Simulation summary

compound & symmetry & system & theory & remark & result \\
\hline
VP & P6̄m2 & - & DFT (r2SCAN) & doubtful: the average over energy may be far from the value at the Fermi level itself, and can even change the other way & density of states within about 0.4 eV of the Fermi level 0.450 states/eV per atom \\
Ga₃ZnCa & I4̄m2 & - & DFT (LDA) & - & density of states within about 0.2 eV of the Fermi level 0.214 states/eV per atom \\
VZrHfN₂ & R3m & - & DFT (LDA) & - & formation energy -1.6 eV/atom \\
ordered Sc₀.₅In₀.₅N & P4̄m2 & +0.75% uniaxial deformation along [001] & hybrid DFT (HSE06) & - & calculated band gap 2.3 eV \\
Sr₄AgLi₃As₄ & I4̄2m & - & hybrid DFT (HSE06) & - & formation energy -1.1 eV/atom \\
wurtzite CdTe & - & biaxial ε∥ = +2%, (112̄0) plane & PBEsol+D3(BJ) & - & lowest optical phonon at the zone centre (negative if imaginary) 18.68 cm⁻¹ \\
ZnAg₂Au & I4̄m2 & same cell size and shape as AuCu₂Zn & DFT (r2SCAN) & - & density of states within about 0.2 eV of the Fermi level 0.240 states/eV per atom; mean Fermi velocity 13.49 10⁵ m/s; Drude plasma energy (mean over directions) 9.449 eV; Drude plasma energy (in the basal plane) 9.098 eV; Drude plasma energy (along c) 10.11 eV; resistivity times mean free path, ρλ (mean over directions) 7.789 10⁻¹⁶ Ω m² \\
ordered Mg₀.₂₅Cd₀.₂₅Hg₀.₂₅Zn₀.₂₅Se & Pm & - & DFT-PBEsol & - & calculated smallest direct gap 0.605 eV \\
Sn₂Ge₃C & P3m1 & +2.4% (101̄0) biaxial strain, out-of-plane dimension fixed & hybrid DFT (HSE06) & - & density of states within about 0.2 eV of the Fermi level 0.101 states/eV per atom; energy relative to the unstrained cell 14.40 meV/atom; mean in-plane stress, positive in tension 4.015 GPa \\
YHOSe & P2₁/m & - & DFT (r2SCAN) & doubtful & hole mass (harmonic mean over directions) 0.852 m_e \\
ordered Cs₀.₅Rb₀.₅H₂N & Pm & biaxial ε∥ = -3%, (001) plane & DFT-PBEsol & without LO-TO splitting & highest zone-center phonon frequency 3346 cm-1 \\
Co₃PtSr₂ & R3̄m & - & PBEsol+SOC & - & density of states within about 0.2 eV of the Fermi level 1.121 states/eV per atom; largest spin moment on one atom 1.545 μB; largest orbital moment on one atom, in size 0.130 μB \\
Hg₅Mg₂S₇ & R3m & - & DFT-PBEsol & without LO-TO splitting & highest zone-center phonon frequency 357 cm-1 \\
AgZrHf₂N & P4/mmm & - & DFT-PBEsol & without LO-TO splitting & highest zone-center phonon frequency 600 cm-1 \\
Cd₅Rb & P6/mmm & - & DFT-PBEsol & - & lowest optical phonon at the zone centre (negative if imaginary) 51.01 cm⁻¹; resistivity from phonons at 300 K (in the basal plane) 54.55 μΩ cm; resistivity from phonons at 300 K (along c) 13.92 μΩ cm; electron-phonon coupling constant λ 0.845; electrons' mean free path at 300 K 5.881 nm \\
MoHfTi₂C₄ & P2/m & same cell size and shape as Ti₂WMoC₄ & DFT (r2SCAN) & - & phonon-limited resistivity at 300 K 34 μΩ cm \\
Zr₂N₂Te & P6₃/mmc & biaxial ε∥ = -1%, (0001) plane & DFT (r2SCAN) & - & density of states within about 0.2 eV of the Fermi level 0.099 states/eV per atom; energy relative to the unstrained cell 3.178 meV/atom; mean in-plane stress, positive in tension -3.055 GPa \\
LaZnSn2 & P4/nmm & - & HISS & - & lowest optical phonon at the zone centre (negative if imaginary) 56.53 cm⁻¹ \\
Sc2InYN4 & Cmmm & - & DFT (LDA) & - & lowest optical phonon at the zone centre (negative if imaginary) 121.7 cm⁻¹ \\
PtPbBaO₃ & C2/m & - & MACE-MPA-0 (machine-learned potential) & - & formation energy -1.5 eV/atom \\
ordered W₀.₃₇₅Mo₀.₆₂₅ & C2 & same cell size and shape as Ta₃Mo₅ & DFT (r2SCAN) & - & density of states within about 0.2 eV of the Fermi level 0.506 states/eV per atom \\
In₂BAlSb₂P₂ & P1 & - & DFT (r2SCAN) & - & formation energy -0.2 eV/atom \\
ordered Mg₀.₆Zn₀.₄Se₀.₄Te₀.₆ & R3m & biaxial ε∥ = +2%, (101̄0) plane & BLYP & - & energy relative to the unstrained cell 5.150 meV/atom; mean in-plane stress, positive in tension 1.267 GPa \\
FeLaF₆ & Fm3̄m & +1.6% (110) biaxial strain, out-of-plane dimension fixed & DFT-PBEsol & - & largest spin moment on one atom 4.072 μB; energy relative to the unstrained cell 5.272 meV/atom; mean in-plane stress, positive in tension 2.648 GPa \\